Relaxed structures from a DFT study of CH3C(CH2)C(CH3)CH3 adsorbed on Al/Ru-terminated RuAl(110)

They can include metastable forms and reference structures, such as a clean host or a free molecule. Learned potentials proposed many of the starting structures, and made any amorphous part.

A slab (Al32C6H11Ru32), relaxed in rev-vdW-DF2 with the first 32 atoms held:
81
Lattice="10.3674 0 0 -3.4558 9.7744 0 0 0 22.5" pbc="T T F"
Ru 0.864 1.222 6
Al 3.456 1.222 6
Ru 6.048 1.222 6
Al 8.639 1.222 6
Al 0 3.665 6
Ru 2.592 3.665 6
Al 5.184 3.665 6
Ru 7.776 3.665 6
Ru -0.864 6.109 6
Al 1.728 6.109 6
Ru 4.32 6.109 6
Al 6.912 6.109 6
Al -1.728 8.553 6
Ru 0.864 8.553 6
Al 3.456 8.553 6
Ru 6.048 8.553 6
Al 0 0 8.116
Ru 2.592 0 8.116
Al 5.184 0 8.116
Ru 7.776 0 8.116
Ru -0.864 2.444 8.116
Al 1.728 2.444 8.116
Ru 4.32 2.444 8.116
Al 6.912 2.444 8.116
Al -1.728 4.887 8.116
Ru 0.864 4.887 8.116
Al 3.456 4.887 8.116
Ru 6.048 4.887 8.116
Ru -2.592 7.331 8.116
Al 0 7.331 8.116
Ru 2.592 7.331 8.116
Al 5.184 7.331 8.116
Ru 0.867 1.224 10.212
Al 3.461 1.227 10.23
Ru 6.038 1.229 10.203
Al 8.64 1.212 10.207
Al 0.006 3.673 10.209
Ru 2.599 3.659 10.202
Ru 7.771 3.667 10.205
Ru -0.881 6.116 10.2
Al 1.711 6.105 10.208
Ru 4.311 6.109 10.208
Ru 6.061 8.545 10.202
Al -1.728 8.553 10.239
Ru 0.864 8.554 10.208
Al 3.46 8.565 10.208
Al 5.189 3.678 10.253
Al 6.889 6.089 10.257
Ru 2.61 0.012 12.304
Al 5.193 0.031 12.346
Ru -0.816 2.423 12.284
Al 6.968 2.439 12.277
Al 1.773 2.456 12.34
Ru 0.854 4.891 12.303
Al 3.424 4.916 12.272
Al 8.637 4.853 12.292
Al -0.024 7.334 12.333
Al 5.161 7.331 12.286
Ru 7.763 7.304 12.327
Ru 2.561 7.353 12.284
Al -3.436 9.748 12.344
Ru 4.333 9.771 12.298
Ru 4.378 2.468 12.38
Ru 6.021 4.902 12.663
C 4.72 3.883 14.222
H 4.519 2.764 14.359
H 3.855 4.444 14.604
C 6.029 4.307 14.72
H 7.784 7.249 14.671
C 6.214 5.737 14.78
H 4.094 6.393 14.937
H 6.759 2.29 15.043
H -1.97 5.609 15.037
H 5.291 7.692 15.063
H 8.017 3.528 15.221
C 7.558 6.293 15.206
C 5.1 6.635 15.308
C 6.952 3.318 15.39
H 7.546 6.567 16.28
H 5.082 6.561 16.414
H 6.771 3.341 16.481

A slab (Al32C6H11Ru32), relaxed in rev-vdW-DF2 with the first 32 atoms held:
81
Lattice="10.3674 0 0 -3.4558 9.7744 0 0 0 22.5" pbc="T T F"
Ru 0.864 1.222 6
Al 3.456 1.222 6
Ru 6.048 1.222 6
Al 8.639 1.222 6
Al 0 3.665 6
Ru 2.592 3.665 6
Al 5.184 3.665 6
Ru 7.776 3.665 6
Ru -0.864 6.109 6
Al 1.728 6.109 6
Ru 4.32 6.109 6
Al 6.912 6.109 6
Al -1.728 8.553 6
Ru 0.864 8.553 6
Al 3.456 8.553 6
Ru 6.048 8.553 6
Al 0 0 8.116
Ru 2.592 0 8.116
Al 5.184 0 8.116
Ru 7.776 0 8.116
Ru -0.864 2.444 8.116
Al 1.728 2.444 8.116
Ru 4.32 2.444 8.116
Al 6.912 2.444 8.116
Al -1.728 4.887 8.116
Ru 0.864 4.887 8.116
Al 3.456 4.887 8.116
Ru 6.048 4.887 8.116
Ru -2.592 7.331 8.116
Al 0 7.331 8.116
Ru 2.592 7.331 8.116
Al 5.184 7.331 8.116
Ru 0.867 1.218 10.221
Al 3.468 1.238 10.213
Ru 6.066 1.201 10.196
Al 5.173 3.644 10.206
Ru 2.574 3.681 10.198
Ru 7.778 3.673 10.234
Ru -0.836 6.099 10.204
Al 1.746 6.13 10.211
Ru 4.334 6.099 10.208
Al 6.928 6.127 10.205
Al -1.738 8.538 10.209
Al 3.449 8.542 10.236
Ru 0.853 8.561 10.208
Ru 6.024 8.56 10.197
Al 8.655 1.244 10.262
Al -0.021 3.627 10.251
Al 5.193 0.001 12.338
Ru 7.76 0.003 12.345
Ru 4.321 2.446 12.316
Al 6.896 2.446 12.261
Al 1.733 2.457 12.286
Ru 0.874 4.919 12.273
Al 3.442 4.88 12.337
Ru 6.008 4.917 12.272
Al 8.631 4.887 12.307
Al -0.008 7.336 12.34
Ru 2.583 7.318 12.322
Ru 7.775 7.327 12.306
Al 5.179 7.354 12.327
Al -3.449 9.77 12.261
Ru -0.839 9.768 12.287
Ru -0.839 2.449 12.657
H 4.665 9.495 14.352
C 8.685 3.533 14.456
C 9.662 1.282 14.707
H 7.672 3.208 14.714
H -1.553 4.602 14.682
H 1.429 0.717 14.826
C -0.547 2.71 14.779
C 8.329 0.622 15.011
H 7.468 1.296 14.988
H 0.801 4.393 14.962
H -3.161 9.133 14.957
C 0.441 0.42 15.214
H 1.605 2.824 15.197
C 0.672 3.375 15.373
H 8.359 0.152 16.015
H 0.475 0.483 16.319
H 0.538 3.47 16.468

A slab (Al32C6H11Ru32), relaxed in rev-vdW-DF2 with the first 32 atoms held:
81
Lattice="10.3674 0 0 -3.4558 9.7744 0 0 0 22.5" pbc="T T F"
Ru 0.864 1.222 6
Al 3.456 1.222 6
Ru 6.048 1.222 6
Al 8.639 1.222 6
Al 0 3.665 6
Ru 2.592 3.665 6
Al 5.184 3.665 6
Ru 7.776 3.665 6
Ru -0.864 6.109 6
Al 1.728 6.109 6
Ru 4.32 6.109 6
Al 6.912 6.109 6
Al -1.728 8.553 6
Ru 0.864 8.553 6
Al 3.456 8.553 6
Ru 6.048 8.553 6
Al 0 0 8.116
Ru 2.592 0 8.116
Al 5.184 0 8.116
Ru 7.776 0 8.116
Ru -0.864 2.444 8.116
Al 1.728 2.444 8.116
Ru 4.32 2.444 8.116
Al 6.912 2.444 8.116
Al -1.728 4.887 8.116
Ru 0.864 4.887 8.116
Al 3.456 4.887 8.116
Ru 6.048 4.887 8.116
Ru -2.592 7.331 8.116
Al 0 7.331 8.116
Ru 2.592 7.331 8.116
Al 5.184 7.331 8.116
Ru 0.848 1.228 10.2
Al 3.438 1.218 10.208
Ru 6.039 1.221 10.208
Al 0 3.665 10.239
Ru 2.592 3.667 10.208
Al 5.189 3.678 10.208
Ru 7.789 3.658 10.202
Ru -0.86 6.111 10.212
Al 1.734 6.115 10.23
Ru 4.31 6.116 10.203
Al 6.913 6.099 10.207
Ru 0.872 8.546 10.202
Al -1.722 8.56 10.208
Ru 6.043 8.555 10.205
Al 8.617 1.202 10.258
Al 3.461 8.565 10.254
Ru 2.582 0.003 12.303
Al 5.151 0.029 12.272
Al 1.704 2.446 12.333
Al 6.889 2.442 12.285
Ru 9.491 2.418 12.33
Ru 4.289 2.466 12.284
Al -1.708 4.861 12.344
Ru 0.882 4.899 12.304
Al 3.465 4.919 12.346
Ru 6.061 4.883 12.298
Ru -2.543 7.31 12.284
Al 0.046 7.343 12.341
Al 5.241 7.326 12.277
Al 6.909 9.741 12.291
Ru 2.651 7.356 12.381
Ru 7.748 0.015 12.663
C 2.996 8.769 14.226
H 2.802 7.649 14.365
H 9.499 2.377 14.649
H 2.129 9.326 14.606
C 4.303 9.201 14.721
C 7.934 0.859 14.776
H 5.81 1.501 14.936
H -0.249 0.743 15.036
H 5.048 7.19 15.045
H 6.999 2.809 15.056
C 9.276 1.426 15.195
H 6.296 8.437 15.224
C 6.815 1.75 15.305
C 5.232 8.219 15.393
H 9.264 1.715 16.265
H 6.801 1.678 16.41
H 5.05 8.241 16.484

A slab (Al32C6H11Ru32), relaxed in rev-vdW-DF2 with the first 32 atoms held:
81
Lattice="10.3674 0 0 -3.4558 9.7744 0 0 0 22.5" pbc="T T F"
Ru 0.864 1.222 6
Al 3.456 1.222 6
Ru 6.048 1.222 6
Al 8.639 1.222 6
Al 0 3.665 6
Ru 2.592 3.665 6
Al 5.184 3.665 6
Ru 7.776 3.665 6
Ru -0.864 6.109 6
Al 1.728 6.109 6
Ru 4.32 6.109 6
Al 6.912 6.109 6
Al -1.728 8.553 6
Ru 0.864 8.553 6
Al 3.456 8.553 6
Ru 6.048 8.553 6
Al 0 0 8.116
Ru 2.592 0 8.116
Al 5.184 0 8.116
Ru 7.776 0 8.116
Ru -0.864 2.444 8.116
Al 1.728 2.444 8.116
Ru 4.32 2.444 8.116
Al 6.912 2.444 8.116
Al -1.728 4.887 8.116
Ru 0.864 4.887 8.116
Al 3.456 4.887 8.116
Ru 6.048 4.887 8.116
Ru -2.592 7.331 8.116
Al 0 7.331 8.116
Ru 2.592 7.331 8.116
Al 5.184 7.331 8.116
Ru 0.844 1.238 10.199
Al 3.435 1.214 10.213
Ru 6.036 1.224 10.214
Ru 7.792 3.649 10.205
Al 0.007 3.681 10.226
Ru 2.598 3.665 10.208
Al 5.192 3.68 10.206
Ru -0.869 6.117 10.213
Al 1.73 6.112 10.235
Ru 4.305 6.118 10.198
Al 6.907 6.09 10.21
Ru 0.873 8.54 10.2
Ru 6.055 8.549 10.208
Al -1.72 8.567 10.204
Al 3.469 8.572 10.25
Al 8.609 1.19 10.258
Al 5.116 0.036 12.256
Ru -0.863 2.448 12.302
Al 1.721 2.442 12.332
Al 6.914 2.43 12.302
Ru 4.301 2.48 12.285
Ru 0.881 4.894 12.316
Al 3.459 4.925 12.345
Ru 6.056 4.87 12.305
Ru -2.541 7.316 12.283
Al 0.048 7.336 12.337
Al 5.233 7.306 12.266
Ru -0.903 9.767 12.308
Al 6.88 9.757 12.288
Al -1.715 4.872 12.351
Ru 2.652 7.356 12.363
Ru 4.297 9.769 12.624
C 2.887 8.982 14.256
H 3.031 7.902 14.503
H 1.858 9.287 14.505
C 7.309 0.192 14.726
H 9.491 1.943 14.735
C 5.256 9.652 14.745
H 6.709 8.019 14.823
H 5.754 1.675 15.036
H 5.023 7.473 15.005
H 0.336 0.686 15.08
C 9.651 0.967 15.239
C 5.719 8.29 15.238
H 7.398 2.305 15.292
C 6.758 1.421 15.414
H 9.517 1.129 16.326
H 5.832 8.33 16.339
H 6.671 1.219 16.498

A slab (Al32C6H11Ru32), relaxed in rev-vdW-DF2 with the first 32 atoms held:
81
Lattice="10.3674 0 0 -3.4558 9.7744 0 0 0 22.5" pbc="T T F"
Ru 0.864 1.222 6
Al 3.456 1.222 6
Ru 6.048 1.222 6
Al 8.639 1.222 6
Al 0 3.665 6
Ru 2.592 3.665 6
Al 5.184 3.665 6
Ru 7.776 3.665 6
Ru -0.864 6.109 6
Al 1.728 6.109 6
Ru 4.32 6.109 6
Al 6.912 6.109 6
Al -1.728 8.553 6
Ru 0.864 8.553 6
Al 3.456 8.553 6
Ru 6.048 8.553 6
Al 0 0 8.116
Ru 2.592 0 8.116
Al 5.184 0 8.116
Ru 7.776 0 8.116
Ru -0.864 2.444 8.116
Al 1.728 2.444 8.116
Ru 4.32 2.444 8.116
Al 6.912 2.444 8.116
Al -1.728 4.887 8.116
Ru 0.864 4.887 8.116
Al 3.456 4.887 8.116
Ru 6.048 4.887 8.116
Ru -2.592 7.331 8.116
Al 0 7.331 8.116
Ru 2.592 7.331 8.116
Al 5.184 7.331 8.116
Ru 0.853 1.23 10.208
Al 3.448 1.211 10.236
Ru 6.024 1.229 10.197
Al 8.63 1.206 10.209
Ru 2.61 3.645 10.196
Al 0.012 3.682 10.213
Ru 7.779 3.661 10.221
Ru -0.882 6.124 10.198
Al 1.717 6.088 10.206
Ru 4.322 6.117 10.234
Ru 0.878 8.543 10.208
Ru 6.075 8.543 10.204
Al -1.71 8.574 10.211
Al 3.472 8.571 10.205
Al 5.199 3.688 10.262
Al 6.891 6.07 10.251
Al 5.179 0.024 12.327
Al 10.36 0.005 12.34
Ru -0.84 2.437 12.287
Al 1.737 2.445 12.337
Ru 4.304 2.446 12.344
Al 6.918 2.438 12.261
Al -1.723 4.9 12.287
Ru 0.865 4.89 12.316
Al 3.44 4.89 12.262
Al -0.013 7.324 12.337
Al 5.176 7.329 12.308
Ru -2.582 7.362 12.272
Ru 2.553 7.36 12.272
Ru -0.873 9.762 12.322
Ru 4.319 9.77 12.306
Ru 6.074 4.891 12.659
H 4.645 2.169 14.352
C 5.241 5.98 14.46
C 6.198 3.72 14.706
H 4.225 5.663 14.717
H 5.382 7.047 14.688
H 8.328 3.135 14.824
C 6.37 5.146 14.781
H 7.181 1.787 14.953
C 4.86 3.07 15.009
H 4.004 3.751 14.984
H 7.73 6.817 14.975
C 7.337 2.847 15.211
H -1.844 5.241 15.195
C 7.594 5.797 15.378
H 4.885 2.603 16.014
H 7.372 2.908 16.317
H 7.463 5.884 16.474
